Relaxed structures from a DFT study of the reaction Si-H* + Mn(EtCp)2 → Si-Mn(EtCp)* + EtCpH (ligand exchange on a hydrogen-ended surface) on Si(100)-(2×1), with one H on each dimer atom

They can include metastable forms and reference structures, such as a clean host or a free molecule. Learned potentials proposed many of the starting structures, and made any amorphous part.

A slab (C7H32MnSi56, net moment 5 μB), relaxed in r2SCAN+rVV10 with the first 32 atoms held:
96
Lattice="10.8715 0 0 0 10.8715 0 0 0 30" pbc="T T F"
H 0.806 0.806 6.006
H 6.239 0.804 6
H 1.912 1.912 6.006
H 7.35 1.914 6
H 3.524 3.524 6.006
H 8.957 3.522 6
H 4.63 4.63 6.006
H 10.068 4.632 6
H 0.804 6.239 6
H 6.242 6.242 6.006
H 7.348 7.348 6.006
H 1.914 7.35 6
H 3.522 8.957 6
H 8.959 8.959 6.006
H 4.632 10.068 6
H 10.066 10.066 6.006
Si 0 0 6.928
Si 5.436 0 6.928
Si 2.718 2.718 6.928
Si 8.154 2.718 6.928
Si 0 5.436 6.928
Si 5.436 5.436 6.928
Si 2.718 8.154 6.928
Si 8.154 8.154 6.928
Si 4.077 1.359 8.287
Si 9.513 1.359 8.287
Si 1.359 4.077 8.287
Si 6.795 4.077 8.287
Si 4.077 6.795 8.287
Si 9.513 6.795 8.287
Si 1.359 9.513 8.287
Si 6.795 9.513 8.287
Si 8.131 0.025 9.644
Si 5.46 2.696 9.643
Si 10.85 2.741 9.646
Si 8.179 5.407 9.642
Si 2.694 5.46 9.644
Si 0.023 8.133 9.642
Si 5.411 8.177 9.643
Si 2.74 10.849 9.645
Si 1.357 1.357 10.922
Si 4.076 4.076 10.917
Si 6.795 6.79 10.909
Si 9.515 9.516 10.916
Si 6.796 1.363 11.084
Si 9.514 4.074 11.089
Si 1.357 6.796 11.084
Si 4.076 9.513 11.086
Si 10.863 0.006 12.241
Si 2.719 2.717 12.234
Si 5.434 5.439 12.229
Si 8.154 8.149 12.216
Si 8.16 2.712 12.493
Si 10.87 5.441 12.488
Si 2.708 8.159 12.487
Si 5.443 10.869 12.482
Si 9.572 1.261 13.747
Si 4.005 1.431 13.725
Si 1.435 4.001 13.725
Si 6.723 4.159 13.719
Si 4.15 6.724 13.721
Si 9.436 6.886 13.722
Si 6.905 9.451 13.704
Si 1.267 9.591 13.733
Si 2.209 0.509 14.941
Si 0.503 2.211 14.94
Si 4.931 3.232 14.929
Si 3.226 4.933 14.941
Si 7.64 5.96 14.93
Si 5.947 7.669 14.913
Si 10.33 8.689 14.952
Si 8.615 10.398 15.043
H 2.588 0.136 16.34
H 0.151 2.59 16.343
H 5.323 2.861 16.325
H 2.856 5.302 16.342
H 8.004 5.601 16.334
H 5.583 8.047 16.316
H 10.751 8.257 16.321
H 8.459 2.947 17.152
Mn 7.54 10.854 17.2
H 4.937 1.265 18.077
C 8.55 3.208 18.212
H 8.765 4.276 18.27
C 5.787 0.754 18.506
H 6.423 3.384 18.532
H 5.163 9.483 18.452
H 9.411 2.67 18.612
C 5.903 10.225 18.711
C 6.973 1.384 18.977
C 7.272 2.853 18.97
C 7.166 9.977 19.301
C 7.826 0.353 19.462
H 7.559 9.01 19.579
H 8.808 0.496 19.891
H 7.356 3.202 20.004

A slab (C7H32MnSi56, net moment 5 μB), relaxed in r2SCAN+rVV10 with the first 32 atoms held:
96
Lattice="10.8715 0 0 0 10.8715 0 0 0 30" pbc="T T F"
H 0.806 0.806 6.005
H 6.239 0.804 6
H 1.912 1.912 6.005
H 7.35 1.914 6
H 3.524 3.524 6.005
H 8.957 3.522 6
H 4.63 4.63 6.005
H 10.068 4.632 6
H 0.804 6.239 6
H 6.242 6.242 6.005
H 7.348 7.348 6.005
H 1.914 7.35 6
H 3.522 8.957 6
H 8.959 8.959 6.005
H 4.632 10.068 6
H 10.066 10.066 6.005
Si 0 0 6.928
Si 5.436 0 6.928
Si 2.718 2.718 6.928
Si 8.154 2.718 6.928
Si 0 5.436 6.928
Si 5.436 5.436 6.928
Si 2.718 8.154 6.928
Si 8.154 8.154 6.928
Si 4.077 1.359 8.287
Si 9.513 1.359 8.287
Si 1.359 4.077 8.287
Si 6.795 4.077 8.287
Si 4.077 6.795 8.287
Si 9.513 6.795 8.287
Si 1.359 9.513 8.287
Si 6.795 9.513 8.287
Si 8.13 0.024 9.643
Si 5.458 2.695 9.642
Si 10.849 2.742 9.645
Si 8.178 5.411 9.642
Si 2.693 5.46 9.645
Si 0.022 8.131 9.642
Si 5.411 8.177 9.645
Si 2.744 10.848 9.642
Si 1.363 1.359 10.915
Si 4.075 4.076 10.917
Si 6.795 6.791 10.914
Si 9.513 9.512 10.915
Si 6.793 1.361 11.083
Si 9.514 4.08 11.087
Si 1.356 6.797 11.086
Si 4.075 9.512 11.088
Si 0.002 0.002 12.226
Si 2.717 2.72 12.236
Si 5.434 5.435 12.23
Si 8.152 8.153 12.227
Si 8.157 2.716 12.482
Si 10.869 5.445 12.493
Si 2.708 8.158 12.49
Si 5.439 10.869 12.485
Si 9.581 1.266 13.712
Si 4 1.432 13.726
Si 1.434 4.004 13.729
Si 6.72 4.153 13.721
Si 4.151 6.72 13.72
Si 9.433 6.888 13.733
Si 6.897 9.452 13.716
Si 1.266 9.593 13.733
Si 2.202 0.513 14.942
Si 0.491 2.211 14.932
Si 4.931 3.224 14.939
Si 3.229 4.93 14.945
Si 7.64 5.949 14.937
Si 5.944 7.662 14.92
Si 10.324 8.701 14.956
Si 8.62 10.422 15.017
H 2.581 0.14 16.341
H 0.108 2.58 16.331
H 5.318 2.844 16.336
H 2.858 5.307 16.344
H 8.007 5.567 16.337
H 5.558 8.033 16.317
H 10.733 8.291 16.336
Mn 7.783 0.19 17.226
H 7.857 7.805 17.651
H 5.277 9.665 18.199
C 6.164 10.132 18.601
H 5.668 7.253 18.723
C 7.701 8.018 18.716
H 5.538 1.397 18.793
C 6.301 0.642 18.91
C 7.386 9.473 18.911
H 6.894 6.045 19.098
C 6.612 7.089 19.245
H 8.653 7.8 19.206
C 7.613 0.848 19.41
C 8.276 10.461 19.41
H 9.293 10.28 19.729
H 8.024 1.785 19.754
H 6.44 7.254 20.31
